monoclinic ZrO2 (space group P21/c, monoclinic), Sr-Cl pair (Sr_{Zr}–Cl_{O}), charge -2, spin 1/2, on the O site with 3 Zr at a mean 2.09 Å, about C1 symmetry, nucleus: Zr with 7 O at 2.05 to 2.27 Å, 5.57 Å from the atom with the most spin | hybrid DFT (HSE06) (remark: hardly checked against measurements for such a metal; much of the isotropic part may be the PAW potential's error; the isotropic part is numerically unsure by about 3 MHz; the orbital term is left out, and may be large; the isotropic part lacks core polarization) | principal ⁹¹Zr hyperfine value (smallest in size): -4.74 MHz | principal ⁹¹Zr hyperfine value (middle in size): -5.48 MHz | principal ⁹¹Zr hyperfine value (largest in size): -5.82 MHz
HfZrO4 (space group Pc), W on Hf's site next to a vacancy of O, polar orthorhombic phase, Hf and Zr in alternate (001) planes, charge 0, spin 1, on the O site with 2 Hf and 2 Zr at a mean 2.19 Å, about C1 symmetry, nucleus: Zr with 6 O at 2.04 to 2.36 Å, 3.3 Å from the atom with the most spin | hybrid DFT (HSE06) (remark: hardly checked against measurements for such a metal; the isotropic part is numerically unsure by about 3 MHz; the isotropic part lacks core polarization) | principal ⁹¹Zr hyperfine value (smallest in size): 5.80 MHz | principal ⁹¹Zr hyperfine value (middle in size): 6.11 MHz | principal ⁹¹Zr hyperfine value (largest in size): 8.60 MHz